Computed values

- NaTlO<sub>2</sub>(101) slab in I4<sub>1</sub>/amd, 8.5 Å film: GGA-PBEsol electron affinity 3.7 eV